Simulation summary

| compound | symmetry | theory | remark | result |
|---|---|---|---|---|
| NbAu₂AgTe₄(112) slab | P4̄2m | r2SCAN+rVV10 | may be polar | surface energy γ 0.60 J/m² |
| Zr₃CeC₂N₂ | P6₃mc | r2SCAN | - | rigidity modulus 139 GPa; tensile modulus 340 GPa |
| Th4CN3 | R-3m | r2SCAN | - | mass density 11.43 g/cm3; ΔE vs. competing phases 9 meV/atom; E_coh per atom 7.13 eV per atom; DOS at the Fermi level 0.39 per eV per atom |
| Cu₂NaKSe₂ | P3̄m1 | HSE06 | - | calculated electronic band gap 1.23 eV |